Calculated properties

At the r2SCAN level, Co1 Hf5 (Cmmm, no. 65) shows a calculated density of 13.18 g/cm³, an average nearest-neighbor distance ⟨dNN⟩ of 2.798 Å, a lattice parameter a of 4.872 Å, a b of 15.07 Å, a c of 3.265 Å and an average distance from the Hf site to its 14 nearest neighbors of 3.197 Å.

At the revTPSS level, Ag2 O2 Pd1 (Immm, no. 71) shows a theoretical bandgap of 0.00 eV.

At the HISS level, In6BSb7 (R3) shows a mean atomic volume of 31.3 A^3/atom.

According to PBEsol, Ga7 N2 P2 Sb3 (R3m, no. 160) (constrained to the In7N2P2Sb3 lattice) has an electronic DOS in a window of about ±0.4 eV centered on the Fermi energy of 0.289 states/eV per atom.

According to CHGNet 0.3.0 (machine-learned potential), Ir3 La2 Ni1 P4 (P-4m2, no. 115) (sheared by +3.6% between the [110] and [001] axes) has an E_strain of 1.292 meV atom⁻¹ and a τ_shear of 0.802 GPa.

At the PET-OMat-S (machine-learned potential) level, Nb3Mo3PbGe (R3) (+1% uniaxial strain along [0001]) shows an E_strain of 0.900 meV atom⁻¹ and a stress along the uniaxial loading direction (positive for tension) of 1.718 GPa.

According to r2SCAN, Mg3 Ni1 (Pm-3m, no. 221) has a C44 of 60.05 GPa, a VRH Poisson's ratio of 0.282, a polycrystalline longitudinal elastic wave velocity vl of 5.770 km s⁻¹, a speed of sound (shear waves, polycrystal) of 3.178 km s⁻¹ and a θD from the mean sound velocity of 407.7 K.

According to r2SCAN, lanthanum stannate (Fd-3m, no. 227) (under uniaxial strain of -3% in the [001] direction, other dimensions fixed) has an electron band mass of 0.37 m0.

At the rMS-RPBEl level, B2 Ga4 P5 Sb1 (P3m1, no. 156) (remark: doubtful: it includes the strain energy of another functional's geometry) shows a formation enthalpy of -0.07 eV/atom.

According to LDA, Ag1 Al4 Cu2 (R-3m, no. 166) (under 6 GPa) has an electronic DOS in a window of about ±0.2 eV centered on the Fermi energy of 0.273 states/eV per atom.

At the SCAN+rVV10 level, Al1 As2 B4 P3 (R3m, no. 160) shows an electron band mass of 0.32 m0.

According to r2SCAN, C1 Hf1 Ta2 (Cmcm, no. 63) has a calculated density of 14.41 g/cm³, an average nearest-neighbor distance ⟨dNN⟩ of 2.181 Å, a lattice parameter a of 4.669 Å, a b of 8.884 Å and a c of 6.137 Å.